DFT results

DFT (PBEsol) gives Rb2AsBr5 [I4mm] an electron effective mass m* of 0.64 m₀. r2SCAN meta-GGA predicts that Nb11Ni [Immm, #71] has a lowest zone-center optical phonon frequency (negative if imaginary) of 106.1 cm-1. BLYP gives AgLaPt [P4/nmm, #129] (on the lattice of MgLaPt) an electronic DOS in a window of about ±0.2 eV centered on the Fermi energy of 0.476 states/eV per atom. Stillinger-Weber (force field) predicts that Cd3Hg2Se5 [R3m] (+0.5% biaxial strain in the (10-10) plane) has a lowest zone-center optical phonon frequency (negative if imaginary) of 31.34 cm-1.